Computed values

## Pt (platinum) in Fm-3m, substitutional Al (Pt site) at the 1/2⟨110⟩ dislocation of 60° character, slip vector 1/2⟨110⟩ on (111), line sense along ⟨110⟩, one defect per 8.3 Å of dislocation length
DFT-PBEsol results
nearest-neighbor distance of Al in the bulk: 2.72 Å
Löwdin atomic charge on Al (bulk): -0.48 e

## GaAs (gallium monoarsenide) in F-43m, Al_Ga substitutional defect at a 90° Shockley partial with As core, Burgers vector 1/6⟨112⟩, line along ⟨110⟩, glide plane (111), core structure: glide set, with the double-period reconstruction, one defect per 16.0 Å of line
DFT (r2SCAN) results
Al nearest-neighbour distance at the dislocation core (q = 0): 2.46 Å
net atomic charge of Al at the dislocation core from Löwdin population analysis, charge state 0: 0.36 e
separation between the most favourable binding site and the centre of the dislocation core in charge state 0: 4.5 Å
percentage excess in Voronoi volume, in the pristine core, at its preferred site in charge state 0: 6.0 %